Simulation summary

Calculations on the (11-20) surface of Hf3ZrC2Sn2 (space group P3m1) (8.3 Å thick film) with HISS (remark: doubtful: it includes the strain energy of another functional's geometry) yield a surface energy of 2.2 J/m2.

With PBEsol, we obtain for the (010) surface of Pd2WNbSi2 (space group P2_1/m) (5.5 Å thick film) a surface energy of 2.5 J/m2.